Calculated properties

C14H18Br2At2N2 [P-1], at 3 GPa; GGA-PBEsol; average volume per atom 10.3 Å3/atom